* Ru(0001) (clean surface), C atom (bonded to 2 H, N and C) of intact adsorbed BuNH2, surface coverage 0.99 nm⁻²: r2SCAN ΔSCF on r2SCAN+rVV10 geometries (remark: its lab check passed, but had no case like this) BE(C 1s) relative to the Fermi edge with single-line experimental calibration 285.92 eV
* amorphous SiO2 with 4.1 OH per nm², C atom (in a molecule with no bond to the surface; bonded to 3 H and C) of intact adsorbed BuOH, coverage 0.69 per nm²: r2SCAN ΔSCF on r2SCAN+rVV10 geometries (remark: its lab check passed, but had no case like this; one small patch, and a learned potential made the glass; the surface is metastable, as it has a lower form) C 1s binding energy (referenced to the vacuum level of the adsorbate-free surface, calibrated to one measured line) 289.44 eV
* bare CoSi2(111), ending in a Si-Co-Si trilayer, C atom (bonded to 2 H, N and C; one of 2 alike) of intact adsorbed HNEt2, coverage 0.91 per nm²: r2SCAN ΔSCF on r2SCAN+rVV10 geometries (remark: its lab check passed, but had no case like this) BE(C 1s) relative to the Fermi edge with single-line experimental calibration 285.93 eV
* clean (100)-oriented TiN surface, C atom (bonded to H, C and N; 3.0 Å above the adsorbate-free surface's top heavy atom) of intact adsorbed imidazole, surface coverage 0.86 nm⁻²: r2SCAN ΔSCF on r2SCAN+rVV10 geometries (remark: its lab check passed, but had no case like this; the hole is probably overscreened in this small cell) BE(C 1s) relative to the Fermi edge with single-line experimental calibration 286.40 eV
* bare W(110), C atom (in C4H4; bonded to H and 2 C, and to W of the surface) of reacted thiophene (split into C4H4 (on W) and S (on W)), coverage 0.88 per nm²: PBEsol ΔSCF on r2SCAN+rVV10 geometries (remark: its lab check passed, but had no case like this; other products may be lower) BE(C 1s) relative to the Fermi edge with single-line experimental calibration 284.16 eV
* F-terminated m-HfO$_{2}$($\bar{1}$11) (18.3 F nm⁻²), C atom (bonded to 3 H and C) of intact adsorbed acetic acid, surface coverage 0.76 nm⁻²: r2SCAN ΔSCF on r2SCAN+rVV10 geometries (remark: its lab check passed, but had no case like this; the surface is metastable, as it has a lower form; a bond of the surface opens) C 1s binding energy (referenced to the vacuum level of the adsorbate-free surface, calibrated to one measured line) 291.92 eV
* amorphous Al$_{2}$O$_{3}$ with 7.2 F atoms/nm², C atom (bonded to O and Co; C-O 1.18 Å, C-Co 1.67 Å) of intact adsorbed CoCp(CO)2, surface coverage 0.90 nm⁻²: HSE06 ΔSCF on r2SCAN+rVV10 geometries (remark: its lab check passed, but had no case like this; one small patch, and a learned potential made the glass; the surface is metastable, as it has a lower form; a bond of the surface opens) C 1s binding energy (referenced to the vacuum level of the adsorbate-free surface, calibrated to one measured line) 293.81 eV
* Si(100)-(2×1) with every dimer capped by one OH and one H, the OH groups aligned on one side of the row, C atom (in a molecule with no bond to the surface; bonded to 3 H and C; one of 2 alike) of intact adsorbed iPrOH, surface coverage 0.85 nm⁻²: PBEsol ΔSCF on r2SCAN+rVV10 geometries C 1s binding energy (referenced to the vacuum level of the adsorbate-free surface, calibrated to one measured line) 289.36 eV
* O-covered Mo(110) (0.50 ML, threefold sites, 2×1), C atom (bonded to 3 H and In; C-In 2.18 Å; one of 2 alike) of intact adsorbed InMe3, surface coverage 0.89 nm⁻²: PBEsol ΔSCF on r2SCAN+rVV10 geometries (remark: its lab check passed, but had no case like this; at best metastable, as a reacted form is lower) BE(C 1s) relative to the Fermi edge with single-line experimental calibration 282.82 eV
* gaseous 1-ethylcyclopentadiene (EtCpH), C atom (bonded to 2 H and 2 C; C-C 1.49 to 1.52 Å), isolated molecular species: HSE06 ΔSCF on r2SCAN+rVV10 geometries C 1s core-electron binding energy (CEBE) relative to vacuum after calibration to a single measured line 290.71 eV, C 1s chemical shift referenced to the carbon atom bonded to 4 H in the free CH$_{4}$ molecule -0.13 eV
* clean (110)-oriented RuAl surface, C atom (bonded to H and 2 C; one of 2 alike) of intact adsorbed Pt(MeCp)Me3, surface coverage 1.00 nm⁻²: r2SCAN ΔSCF on r2SCAN+rVV10 geometries (remark: its lab check passed, but had no case like this; partly dissociated, with a bond stretched by over 18%; at best metastable, as a reacted form is lower) BE(C 1s) relative to the Fermi edge with single-line experimental calibration 283.56 eV
* amorphous Si$_{3}$N$_{4}$ (NH$_{2}$: 4.3 nm⁻², NH: 4.3 nm⁻²), C atom (in C6H10; bonded to 2 C, and to N of the surface) of reacted 3-hexyne (inserted into a surface Si-N bond), surface coverage 0.86 nm⁻²: r2SCAN ΔSCF on r2SCAN+rVV10 geometries (remark: its lab check passed, but had no case like this; one small patch, and a learned potential made the glass; the surface is metastable, as it has a lower form; other products may be lower) C 1s binding energy (referenced to the vacuum level of the adsorbate-free surface, calibrated to one measured line) 289.19 eV
* Ir(111), with a quarter layer of O in fcc hollows (2×2), C atom (bonded to 3 H and Al; one of 2 alike) of intact adsorbed AlMe2(OiPr), coverage 0.98 per nm²: r2SCAN ΔSCF on r2SCAN+rVV10 geometries (remark: its lab check passed, but had no case like this; at best metastable, as a reacted form is lower) BE(C 1s) relative to the Fermi edge with single-line experimental calibration 282.33 eV